Computed values

compound	system	functional	result
reactant adduct in the vapor-phase ligand-exchange step TiHI3 + AlH3 → TiH2I2 + AlH2I	S = 0	ωB97X-D3(BJ)	Al-I bond distance (bond that forms during the reaction) 4.09 Å; Al-I Mayer bond order (bond formed by the reaction) 0.00
transition state for the gas-phase ligand-exchange reaction Ti(CH3)I3 + Al(CH3)3 → Ti(CH3)2I2 + Al(CH3)2I	singlet pathway	ωB97X-D3(BJ)	r(Al–I) for the bond being formed 2.80 Å; Mayer bond order of the developing aluminum–iodine bond 0.30